| Formula | Space group | Method | R(450 nm) [%] | R(550 nm) [%] | R(633 nm) [%] | R(650 nm) [%] |
|---|---|---|---|---|---|---|
| TiPt7Ge2 | I4/mmm | r²SCAN | 56 | 62 | 60 | 61 |
| HfZrNi4In2 | P-6m2 | r²SCAN | 48 | 45 | 38 | 39 |
| Ca2RhPtSn4 | Amm2 | r²SCAN | 49 | 49 | 48 | 48 |
| BaPd2Ge | Pmmn | r²SCAN | 35 | 53 | 58 | 59 |